crystal & space group & system & theory & result \\
\hline
KSrBiTeO$_6$ & P2$_1$ & temperature: 300, bands: hse06, carriers: holes, doping: 19 & derived from HSE06 and from r2SCAN's bands fitted to HSE06's (with spin-orbit coupling) & theoretical band gap with spin-orbit coupling 2.59 eV \\
La$_2$O$_2$(O$_2$) & Immm & - & DFT-r2SCAN & electronic permittivity 3.78; lowest optical vibration at Γ 113 cm⁻¹; highest vibration at Γ, with the longitudinal shift 868 cm⁻¹; total width of the hyperbolic ranges 260 cm⁻¹; lowest polar vibration 171 cm⁻¹ \\
Li19Cu2Zn3Si8 & R3m & - & DFT-r2SCAN & net moment 0.00 μB/atom \\
Sc$_7$InSn$_4$Se$_{16}$ & R3m & - & r2SCAN+rVV10 & net moment 0.00 μB/atom \\